- SrCaAl (P4/nmm): DFT-HSE06 theoretical VBM–CBM gap 0.00 eV
- MgZnO2 (Cmmm, No. 65), -1.5% biaxial strain in the (001) plane: r2SCAN0 theoretical VBM–CBM gap 4.77 eV; vs experiment: Mg0.5Zn0.5O (alloy): band gap = 4.5 eV (film, metastable solid solution)
- RhPt (P4/mmm, No. 123): r2SCAN+SOC theoretical VBM–CBM gap 0.00 eV
- wurtzite magnesium selenide (P6_3mc, No. 186): WC theoretical VBM–CBM gap 2.51 eV; vs experiment: MgSe (zinc blende, F-43m): band gap = 4.05 eV (300 K)
- Al4TeS5 (P1, No. 1): DFT-HSE06 theoretical VBM–CBM gap 2.60 eV
- Be2Ge2P3As (C2, No. 5): DFT-HSE06 theoretical VBM–CBM gap 1.46 eV
- HgMg3STe3 (C2, No. 5), on the lattice of HgMn3STe3: DFT-HSE06 theoretical VBM–CBM gap 1.56 eV
- KGeH3 (germylpotassium) (P2_1/m, No. 11): r2SCAN+D3(BJ)-ATM theoretical VBM–CBM gap 2.58 eV
- Sc2InGaN4 (R-3m, No. 166): DFT-r2SCAN theoretical VBM–CBM gap 2.10 eV
- Ca4PAsBr2 (P2/m, No. 10): mBEEF theoretical VBM–CBM gap 2.05 eV
- Au2CrO2 (P-3m1, No. 164): r2SCAN+SOC theoretical VBM–CBM gap 0.00 eV
- Bi2S2Se (R-3m): rVV10 theoretical VBM–CBM gap 0.53 eV